According to the study of adsorption in BEEF-vdW (on RPBE's structures), the (111) surface of NiCu3 (Pm-3m) has a spread of the adsorption energy of OH over BEEF-vdW's ensemble of 0.20 eV, a spread of the adsorption energy of Cl over BEEF-vdW's ensemble of 0.12 eV and a spread of the adsorption energy of Cl less that of OH over BEEF-vdW's ensemble of 0.16 eV.